{"formula": "tetragonal ZrO2", "case": "Ni atom occupying a Zr lattice site", "xc": "r2SCAN with HSE06 band edges", "remark": "further charges may be stable", "ZPL (e⁻ capture at q = -1) [eV]": 3.39, "d_FC (electron capture, initial charge state -1) [eV]": 1.00, "mean energy of the phonons coupled to electron capture by a center of charge -1 [meV]": 54, "lower bound on the electron–phonon coupling strength (Huang–Rhys S) for electron capture at defect charge -1": 18.4, "classical ΔE_b for nonradiative electron capture at charge -1 [eV]": 1.43, "luminescence peak if a centre of charge -1 captures an electron radiatively [eV]": 2.39}
{"formula": "Cr4As3(20-1)", "sg": "Cm, #8", "case": "outermost layer a half-occupied layer of Cr, subsurface As", "xc": "DFT-r2SCAN", "E_vac − E_F [eV]": 4.37}
{"formula": "Cu1.5P0.5O", "sg": "Pn-3m", "case": "random alloy", "xc": "DFT-r2SCAN", "remark": "The cell didn't keep the structure that is given, since its atoms moved up to 2.7 Å from their sites and it was strained by 6%, so its values are those of a distorted form", "E_form [eV atom⁻¹]": -0.49}
{"formula": "scheelite-type ZrGeO4", "case": "vacant Ge site, in the growth that favours it most", "xc": "r2SCAN with HSE06 band edges", "defect formation energy at mid-gap [eV]": 4.10}
{"formula": "Ho2AlSi2", "sg": "Immm", "case": "(001) surface, ending in Ho over AlSi2", "xc": "DFT-r2SCAN", "out-of-plane displacement of outer holmium atoms (positive away from the slab centre) [Å]": -0.16}
{"formula": "TiO2-II(010)", "sg": "Pbcn, #60", "case": "outermost layer 2 O, subsurface Ti, from the bulk band edges", "xc": "DFT-r2SCAN", "IP [eV]": 7.45, "measured": "TiO2 (anatase, I41/amd): ionisation energy 7.3 eV (valence band maximum relative to vacuum)"}
{"formula": "TmAgP2Se6", "sg": "P-31c, #163", "xc": "r2SCAN+rVV10", "layer height h from lowest to highest nucleus [Å]": 3.56, "monolayer strain on release from the crystal [%]": 0.0, "bulk layer spacing d [Å]": 6.74, "shortest interlayer contact [Å]": 3.85}
{"formula": "AgCuAl2S4(001)", "sg": "I-42m, #121", "case": "outermost layer Ag (out of AgCu), subsurface 2 S, from the bulk band edges", "xc": "DFT-HSE06", "IP [eV]": 5.08}
{"formula": "La4ON2", "sg": "R-3m, #166", "xc": "r2SCAN+rVV10", "monolayer WF [eV]": 3.30, "net magnetisation M of the isolated layer [μB per formula unit]": 0.30, "layer height h from lowest to highest nucleus [Å]": 8.93, "monolayer strain on release from the crystal [%]": -0.7, "bulk layer spacing d [Å]": 12.69, "shortest interlayer contact [Å]": 4.36}
{"formula": "Rb2CuTaSe4", "sg": "Fddd, #70", "case": "vacant Ta site, in the growth that favours it most", "xc": "r2SCAN+rVV10 with HSE06 band edges", "remark": "further charges may be stable", "defect formation energy ΔH_D,q (q = -3, E_F = E_V) [eV]": 8.73}
{"formula": "C4H6MnO6(001)", "sg": "P212121, #19", "case": "outermost layer H (out of H3O2), subsurface H2O2 (out of H3O2) and MnO", "xc": "r2SCAN+U+rVV10", "m_loc of the uppermost Mn sites [μ_B]": 4.06}
{"formula": "GeSb2Te4", "sg": "R3m, #160", "case": "vacant Ge site", "xc": "DFT-HSE06", "remark": "further charges may be stable", "charge-state transition level (0/-) referenced to the VBM [eV]": 0.00, "charge-state transition level (0/-) under the CBM [eV]": 0.40, "charge-state transition level (-/2-) referenced to the VBM [eV]": 0.00, "charge-state transition level (-/2-) under the CBM [eV]": 0.40}